Calculated properties

Sn3Si13 (Cm), neutral Si vacancy (site 6 of 13), 48-atom cell, Si-rich by PBEsol => formation energy 0.97 eV